DFT results

Crystal, Case, Theory, Remark, per-cell infrared absorption intensity for light polarized normal to the surface [km/mol]
"hydroxylated α-cristobalite SiO2(101) (single silanols, 4.9 OH/nm²)", "band of the O-H stretch of weakly hydrogen-bonded OH bonded to Si (3 modes per cell) at the reacting site after the step O-MoCl4* + BEt3 → O-MoEtCl3* + BEt2Cl (earlier: MoCl5 binds at O-H and loses Cl as HCl), computational cell 1.6 nm² in area", GGA-PBEsol, not checked against measurements; the product may have lower forms, 270